compound, space group, system, method, remark, result
isolated Pt adatom on strained Cu(111) (in-plane εxx = εyy = −1.5%), -, -, DFT (PBEsol), not checked against measurements, activation energy for adatom hopping along the easiest direction 0.042 eV
amorphous HfO2 with 6.7 OH per nm², -, "C atom (in C7H12HfNO; bonded to H, 2 C and Hf; one of 5 alike) of the adsorbed product of the step O-Hf(C5H5)(NMe2)2* + H2O → O-Hf(C5H5)(NMe2)(OH)* + HNMe2 (earlier: HfCp(NMe2)3 binds at O-H and loses NMe2 as HNMe2), coverage 0.84 per nm²", r2SCAN+rVV10, "one small patch, and a learned potential made the glass; the product may have lower forms", C-H bond distance 1.08 Å; length of the shortest carbon–carbon bond 1.41 Å; largest bond length d(C–C) 1.42 Å; C-Hf bond distance 2.52 Å; vertical position with respect to the top non-H surface atom prior to adsorption 2.2 Å
Al2SbAs, "P-4m2, no. 115", "erbium at the aluminum position (Er_Al), ordered phase of the alloy", r2SCAN+rVV10, -, Bader charge on Er for defect charge state q = 0 1.66 e
α-quartz SiO2(0001) slab with 9.7 F nm⁻² on the surface, -, "etch step (*O)2SiF2 + F(g) → (*O)SiF3 + *O• (F• breaking the Si-O back bond, from the Si side), A = 1.44 nm² per surface cell", r2SCAN+rVV10, -, Bader charge of the reacting O atom at the transition state -1.60 e; Bader charge of the reacting Si atom at the transition state 3.39 e; Bader charge of the reacting F atom at the transition state -0.41 e
AlH2(iPr-amd) adsorbed on Al/Ni-terminated NiAl(110), -, "iPr-amd: N,N'-diisopropylacetamidinate", detailed balance with unit sticking on rev-vdW-DF2, this method missed its lab check on binding energies, log10 of the rate constant for desorption in s⁻¹ at 300 °C -1.6; log10 of the rate constant for desorption in s⁻¹ at 400 °C 1.3
rutile TiO2, P42/mnm, "Mo on Ti's site, charge -1, spin 3/2, about D2h symmetry, nucleus: Ti with 6 O at 1.92 to 2.00 Å, 3.56 Å from the atom with the most spin, mean of 4 alike", hybrid DFT (HSE06), "hardly checked against measurements for such a metal; much of the isotropic part may be the PAW potential's error; the orbital term is left out, and may be large", smallest-magnitude principal value of the ⁴⁷Ti hyperfine tensor -0.14 MHz; principal value of A(⁴⁷Ti) with the second-largest magnitude -0.60 MHz; ⁴⁷Ti principal hyperfine coupling constant (largest in magnitude) -1.12 MHz; core-polarization contribution to the ⁴⁷Ti isotropic hyperfine coupling 0.81 MHz
wurtzite GaN, -, "complex of cadmium at the gallium position and silicon at the gallium position (Cd_Ga–Si_Ga), minimum-energy configuration at every charge state", HSEsol, not checked against measurements, "lowest eigenvalue of the elastic dipole tensor in charge state +1, with the Fermi level at the VBM (positive for lattice expansion) 0.9 eV; elastic dipole tensor, middle principal component, q = +1, EF at VBM, positive if the defect expands the lattice 3.1 eV; highest elastic dipole principal value for the defect with charge +1, Fermi level at the top of the valence band (expansion positive) 7.6 eV"
amorphous InGaZnO4 of low density (4.75 g/cm³), -, hydroxyl's O at interstitial H (charge +1), r2SCAN with half a core hole, such values missed their lab check; a learned potential made the glass; some sites aren't minima in HSE06; some sites include a lasting rearrangement of the glass, "O K-edge XANES onset at 0.25 Mb (mean of the 3 sites with 2 In and 1 Ga nearest neighbours, broadened by 1 eV, energy scale aligned to the measured ZnO peak) 533.69 eV; arithmetic mean of the oxygen K-edge onsets of the 3 sites whose bonding environment is 3 In (defined at 0.25 Mb, 1 eV spectral broadening, energy axis calibrated with the measured ZnO peak) 533.33 eV; O K-edge XANES onset at 0.25 Mb (mean of the 3 sites with 1 In and 1 Ga nearest neighbours, broadened by 1 eV, energy scale aligned to the measured ZnO peak) 534.11 eV; 4-site average of the K-shell photoabsorption threshold Eth of O in a coordination environment of 1 In, 1 Ga and 1 Zn (0.25 Mb crossing, 1 eV smearing, calibrated to the experimental ZnO peak position) 533.82 eV; O K-edge XANES onset at 0.25 Mb (mean of the 7 sites with 1 In and 2 Zn nearest neighbours, broadened by 1 eV, energy scale aligned to the measured ZnO peak) 533.51 eV"